Simulation summary

crystal  system  method  remark  reaction energy ΔE for taking up the ligand [eV]
fluorinated β-Ga2O3 (010) surface with an F coverage of 11.6 nm⁻²  reaction Ga(Me2amd)2* + F* + H(Me2amd)(g) → Ga(Me2amd)3* + HF(g) (Me2amd = N,N'-dimethylacetamidinate) at a top Ga atom (originally bonded to 3 F and 2 O), cell area 1.37 nm²  ωB97M-V//r2SCAN+rVV10  not checked against measurements; a state is an ion pair, not a neutral adsorbed molecule; a state may be metastable; the surface is metastable, as it has a lower form  0.50
amorphous-state HfF4  reaction Hf* + F* + HCl(g) → HfCl* + HF(g) at a top Hf atom (originally bonded to 6 F), cell area 1.39 nm²  RPBE//r2SCAN+rVV10  not checked against measurements; one site of one small amorphous model  0.33
fluorinated w-ZnO(10-10) (11.9 F/nm²)  reaction Zn* + F* + Hacac(g) → Zn(acac)* + HF(g) at a top Zn atom (originally bonded to 4 F and 1 O), cell area 1.34 nm²  rev-vdW-DF2//r2SCAN+rVV10  not checked against measurements; the surface is metastable, as it has a lower form  -0.48
clean (0001)-oriented α-Al2O3 slab  reaction Al(hfac)2* + Hhfac(g) → Al(hfac)3* + H* (on O) at a top Al atom (originally bonded to 3 O), cell area 1.37 nm²  rev-vdW-DF2//r2SCAN+rVV10  not checked against measurements; a state may be metastable; crowded by its periodic images  -2.22
fluorinated monoclinic ZrO2(-111), with 18.0 F per nm²  reaction ZrI3* + F* + HI(g) → ZrI4* + HF(g) at a top Zr atom (originally bonded to already come out onto the surface, 6.4 Å from its site, and has 6 F), in a rebuilt form of the surface, 1.33 nm² cell  rev-vdW-DF2//r2SCAN+rVV10  not checked against measurements; a state may be metastable; includes a rearrangement of the surface; the surface has many rebuilt forms, and lower ones may exist; the surface is metastable, as it has a lower form  0.50
LaF3(0001)  reaction La* + F* + HI(g) → LaI* + HF(g) at a top La atom (originally bonded to 9 F), cell area 1.33 nm²  HSE06-D3(BJ)//r2SCAN+rVV10  not checked against measurements  -0.43
amorphous ZrF4  reaction ZrCl3* + F* + SiCl4(g) → ZrCl4* + SiFCl3(g) at a top Zr atom (originally bonded to 6 F), 1.39 nm² cell  ωB97M-V//r2SCAN+rVV10  not checked against measurements; a state may be metastable; one site of one small amorphous model  0.17
amorphous-state AlF3  reaction AlH* + F* + SiH4(g) → AlH2* + SiH3F(g) at a top Al atom (originally bonded to 5 F), cell area 1.39 nm²  rev-vdW-DF2//r2SCAN+rVV10  not checked against measurements; a state may be metastable; one site of one small amorphous model  0.98
5-fold site on the ScF3(100) surface  reaction Sc* + F* + SiBr4(g) → ScBr* + SiFBr3(g) at a top Sc atom (originally bonded to 5 F), cell area 1.62 nm²  HSE06-D3(BJ)//r2SCAN+rVV10  not checked against measurements  -0.48
Cl-terminated (-111) surface of monoclinic HfO2 with 9.2 Cl atoms per nm²  reaction Hf* + CO(g) → Hf(CO)* at a top Hf atom (originally bonded to 4 O and 3 Cl), cell area 1.31 nm²  rev-vdW-DF2//r2SCAN+rVV10  not checked against measurements; includes the strain of a crowded layer; may include a rearrangement of the surface  -0.90
amorphous SiO2 with 4.1×10¹⁴ F atoms/cm²  reaction Si* + F* + H2(g) → SiH* + HF(g) at a top Si atom (originally bonded to 3 O and 1 F), cell area 1.45 nm²  ωB97M-V//r2SCAN+rVV10  not checked against measurements; one patch of a glass that a learned potential made  1.35
Rh(111) with an adatom  reaction Rh(hfac)* + Hhfac(g) → Rh(hfac)2* + 0.5 H2(g) at the added Rh atom (originally bonded to 3 Rh), 1.55 nm² cell  RPBE//r2SCAN+rVV10  not checked against measurements; crowded by its periodic images; its electronic state is in doubt; r2SCAN+rVV10's magnetism here may be an artefact  0.10
MgF2(110)  reaction Mg* + TMEDA(g) → Mg(TMEDA)* (TMEDA = tetramethylethylenediamine) at a top Mg atom (originally bonded to 5 F), cell area 1.58 nm²  HSE06-D3(BJ)//r2SCAN+rVV10  not checked against measurements  -2.16
MgCl2(10-14)  reaction Mg* + Cl* + Hhfac(g) → Mg(hfac)* + HCl(g) at a top Mg atom (originally bonded to 5 Cl), cell area 1.56 nm²  r2SCAN+rVV10  not checked against measurements  0.01
fluorinated (111) facet of bixbyite In2O3 carrying 3.4 F per square nanometre  reaction In* + F* + HI(g) → InI* + HF(g) at a top In atom (originally bonded to 3 O and 3 F), cell area 1.78 nm²  HSE06-D3(BJ)//r2SCAN+rVV10  not checked against measurements  -0.97
HfF4(100)  reaction Hf(hfac)* + F* + Hhfac(g) → Hf(hfac)2* + HF(g) at a top Hf atom (originally bonded to 6 F), cell area 1.52 nm²  RPBE//r2SCAN+rVV10  not checked against measurements; a state may be metastable; crowded by its periodic images  1.44
ZnF2(110)  reaction Zn* + F* + SiH4(g) → ZnH* + SiH3F(g) at a top Zn atom (originally bonded to 5 F), cell area 1.65 nm²  ωB97M-V//r2SCAN+rVV10  not checked against measurements; a state may be metastable  0.23